Simulation summary

When the reaction O-H* + HfCp2Me2 → O-Hf(C5H5)2Me* + CH4 (HfCp2Me2 = bis(cyclopentadienyl)dimethylhafnium) at a full inhibitor layer of bis(dimethylamino)dimethylsilane (bound by SiMe2(NMe2)2 + H* → SiC4H12N* + C2H7N; 2.1 per nm²) on amorphous SiO₂ with 4.1 OH per 100 Å² of surface (1.45 nm² cell, gas at 10 Pa) is calculated with transition-state theory on rev-vdW-DF2//r2SCAN+rVV10 (remark: not checked against measurements; one patch of a glass that a learned potential made; the slab has a lower form; with estimated vibrations), the Arrhenius activation energy of the reaction from the adsorbed state (250 °C) is 1.61 eV, the log10 of the rate constant of the reaction from the adsorbed state in s⁻¹ (250 °C) is -4.1, the log10 of the reverse rate constant in s⁻¹ (250 °C) is -5.2 and the log10 of the reaction probability per collision (250 °C) is -15.3.
When a freestanding [110]-oriented nanowire, 0.46 nm in diameter, of Co (cobalt) in Fm-3m (4 atoms per repeat, 300 K, current along the wire) is calculated with RPBE on rescaled PBEsol geometries (remark: not checked against measurements), the ballistic conductance is 4.39 G₀, the ballistic conductance per cross-sectional area is 1.91 ×10¹⁵ S/m², the ratio to the bulk's ballistic conductance per area is 1.20, the ratio to the bulk's conductivity (at the same constant relaxation time) is 1.19 and the share of the ballistic conductance in the majority spin channel is 34 %.
When a single oxygen vacancy near the interface between (100)-oriented orthorhombic Hf₀.₅Zr₀.₅O₂ and the amorphous SiO₂ beneath it (3.0 Å into the orthorhombic Hf0.5Zr0.5O2 from interface 1, at a site bonded to 2 Hf + 2 Zr, Fermi level at the VBM of orthorhombic Hf0.5Zr0.5O2, against O2 molecules) is calculated with HISS (remark: one site in one model; not checked against measurements), the formation energy (charge +1) is 1.85 eV, the formation energy (charge 0) is 6.69 eV, the formation energy (charge -1) is 12.50 eV and the formation energy (charge -2) is 18.58 eV.
We ran r2SCAN+rVV10 on a freestanding β-phase ZrNCl monolayer with one Zr atom replaced by Nb and found that its most stable charge with Fermi level in mid gap is 1 e.
When H₂F₃⁻-mediated Si–O bond scission in the SiO₂ model cluster SiF₃-OSiH₃ in water (3 further explicit waters, etchant at 1 mol/L, associative path) is calculated with ωB97M-V/SMD//B3LYP-D4 (remark: this method missed its lab check), the Gibbs energy of the reactant complex relative to the separated reactants (25 °C) is 19.2 kJ/mol, the Gibbs energy of the first transition state relative to the separated reactants (Si-F forms, 25 °C) is 21.8 kJ/mol, the Gibbs energy of the first intermediate relative to the separated reactants (adduct, 25 °C) is -23.5 kJ/mol, the Gibbs energy of the second transition state relative to the separated reactants (Si-F forms and 3 H transfers, 25 °C) is 1.1 kJ/mol, the Gibbs energy of the second intermediate relative to the separated reactants (adduct, 25 °C) is -35.0 kJ/mol and the Gibbs energy of the third intermediate relative to the separated reactants (adduct, 25 °C) is -35.6 kJ/mol.
We ran transition-state theory on rev-vdW-DF2//r2SCAN+rVV10 on the reaction SiHCl3(g) + H* → SiHCl2* + HCl(g) (exchange with a surface group; the two bonds swap partners) at a surface Si atom that is rebonded to a step on H-covered Si(001)-2×1 with rebonded SB steps (4.73 nm² cell) (remark: not checked against measurements) and found that its log10 of the rate of crossing the barrier in s⁻¹ (from the gas at 1 Torr, per free site, 400 °C) is -8.5, its log10 of the rate of crossing the barrier in s⁻¹ (from the gas at 1 Torr, per free site, 600 °C) is -6.0, its log10 of the rate of crossing the barrier in s⁻¹ (from the gas at 1 Torr, per free site, 800 °C) is -4.3, its log10 of the rate of crossing the barrier in s⁻¹ (from the gas at 1 Torr, per free site, 1000 °C) is -3.2, its log10 of the rate constant of crossing the barrier in s⁻¹ (from the adsorbed state, 400 °C) is 0.5 and its log10 of the rate constant of crossing the barrier in s⁻¹ (from the adsorbed state, 600 °C) is 3.4.
When O interstitial in amorphous In₂O₃ (at a site where it rests at charge 0 as a peroxide ion, with O bonded to In at 2.24 Å, In at 2.37 Å, In at 2.47 Å, and O bonded to In at 2.28 Å, In at 2.29 Å, In at 2.31 Å, Fermi level at the conduction band minimum, against ½O2) is calculated with r2SCAN (remark: a learned potential made the glass; not checked against measurements, and a related check on crystals missed; a single hole may be bound too weakly; one site in one model), the formation energy (charge -1) is 0.25 eV.
When tricarbonyl(2,3-dimethylbutadiene)ruthenium adsorbed on hydroxylated anatase TiO2(001), with 4.7 terminal OH per nm² (coverage 0.78 per nm², intact) is calculated with r2SCAN+rVV10 (remark: not checked against measurements; the real surface's reconstruction is left out), the adsorption energy (negative if bound) is -0.79 eV.
When a pair of identically oriented InSe monolayers undergoing interlayer slip from AbbA BccB to AbbA CaaC stacking (at +2% biaxial strain, sites lettered from the bottom, anions in capitals) is calculated with optB86b-vdW (remark: the same calculation in r2SCAN+rVV10 missed its lab check; sensitive to the choice of valence shells), the width of a shear domain wall (Frenkel-Kontorova model) is 3.13 nm.
We ran transition-state theory on HSE06-D3(BJ)//r2SCAN+rVV10 on the reaction SiHCl(g) + H* → SiH2Cl* (insertion in a surface bond) at a surface Si atom on H-terminated 4H-SiC(0001) (0.98 nm² cell) (remark: not checked against measurements) and found that its log10 of the rate of crossing the barrier in s⁻¹ (from the gas at 1 Torr, per free site, 1100 °C) is 3.2, its log10 of the rate of crossing the barrier in s⁻¹ (from the gas at 1 Torr, per free site, 1350 °C) is 3.1, its log10 of the rate of crossing the barrier in s⁻¹ (from the gas at 1 Torr, per free site, 1600 °C) is 3.0, its log10 of the rate constant of crossing the barrier in s⁻¹ (from the adsorbed state, 1100 °C) is 11.4, its log10 of the rate constant of crossing the barrier in s⁻¹ (from the adsorbed state, 1350 °C) is 11.5 and its log10 of the rate constant of crossing the barrier in s⁻¹ (from the adsorbed state, 1600 °C) is 11.5.
We ran transition-state theory on optB88-vdW//r2SCAN+rVV10 on the reaction C3H9OSi* + H2 → C3H10OSi + H* at a full inhibitor layer of (dimethylamino)trimethylsilane (bound by SiMe3(NMe2) + H* → SiC3H9* + C2H7N; 2.5 per nm²) on amorphous HfO₂ with 6.7 OH per 100 Å² of surface (1.19 nm² cell, gas at 10 Pa) (remark: r2SCAN+rVV10 missed its lab check on layers' densities and losses; one patch of a glass that a learned potential made) and found that its Arrhenius activation energy of the reaction from the adsorbed state (250 °C) is 1.73 eV, its log10 of the rate constant of the reaction from the adsorbed state in s⁻¹ (250 °C) is -6.4, its log10 of the reverse rate constant in s⁻¹ (250 °C) is 12.3 and its log10 of the reaction probability per collision (250 °C) is -19.1.
When a P-for-Ga substitution (P(Ga)) in GaN (gallium nitride) (charge +2) is calculated with r2SCAN, the distance from P to N (the 4 nearest N) is 1.69 Å and the stretching force constant between P and N (the 4 nearest N) is 12.4 eV/Å².